Computed values

crystal & symmetry & case & theory & result \\
\hline
Ru$_2$Ti$_5$C$_3$ & R-3m & neutral point defect V$_{\mathrm{Ti}}$ (site 1 of 3), 40-atom host supercell & DFT (PBEsol) & density of states N(E) averaged over approximately E$_F$ ± 0.4 eV 0.562 states/eV per atom \\
AlZn$_3$Mg$_2$ & R-3m & - & DFT (r2SCAN) & density of states N(E) averaged over approximately E$_F$ ± 0.4 eV 0.306 states/eV per atom \\
Hf$_3$Ge & P1 & - & HSE03 & density of states N(E) averaged over approximately E$_F$ ± 0.4 eV 0.688 states/eV per atom \\
ScCuIn & P31m & neutral In-on-Sc antisite, 27-atom cell & DFT (r2SCAN) & density of states N(E) averaged over approximately E$_F$ ± 0.4 eV 0.412 states/eV per atom \\
AlPd$_5$Mg$_2$ & Pbam & point defect Cd$_{\mathrm{Mg}}$, 1 out of 8 & HSEsol & density of states N(E) averaged over approximately E$_F$ ± 0.4 eV 0.181 states/eV per atom \\
Y2GaSi2 & P4/mbm & neutral Y-on-Ga antisite, 30-atom cell & DFT (LDA) & density of states N(E) averaged over approximately E$_F$ ± 0.4 eV 0.431 states/eV per atom \\
NiFeB & Ima2 & - & r2SCAN+rVV10 & density of states N(E) averaged over approximately E$_F$ ± 0.4 eV 0.553 states/eV per atom; spin polarization P close to the Fermi level -54.15 %; maximum spin magnetic moment on a single atom 2.449 μB \\
YAu8Al2 & C2/m & Zr substituting for Y, 1 in 4 & hybrid DFT (HSE06) & density of states N(E) averaged over approximately E$_F$ ± 0.4 eV 0.235 states/eV per atom \\
WMoSb$_3$ & Cm & - & DFT (PBEsol) & density of states N(E) averaged over approximately E$_F$ ± 0.4 eV 0.488 states/eV per atom; excess enthalpy over a mechanical mixture of C2/m Mo$_2$Sb$_3$ and C2/m W$_2$Sb$_3$ 1.879 meV/atom \\
PtNbS$_3$Se & Pm & neutral point defect V$_{\mathrm{Pt}}$, 24-atom host supercell & SCAN+rVV10 & density of states N(E) averaged over approximately E$_F$ ± 0.4 eV 0.103 states/eV per atom \\
Ti$_3$NbO$_8$ & Pmm2 & neutral point defect V$_{\mathrm{Ti}}$ (site 3 of 3), 24-atom host supercell & rev-vdW-DF2 & density of states N(E) averaged over approximately E$_F$ ± 0.4 eV 0.359 states/eV per atom \\
SrRh4Si3 & P4/mmm & neutral Si vacancy (8-fold site), 32-atom cell & hybrid DFT (HSE06) & density of states N(E) averaged over approximately E$_F$ ± 0.4 eV 0.299 states/eV per atom \\